The removal of one surface atom as SiH3(g) on Si(110) terminated with 1 ML H (one per top Si atom) and carrying an extra 4.8 H/nm² (1.25 nm² slab cell) was studied in RPBE//r²SCAN+rVV10 (remark: not checked against measurements; a rebuilt layer, which a real surface needn't reach; an upper bound), where its removal energy (at the easiest site found, with any ligands taken from the surface) equals 2.25 eV.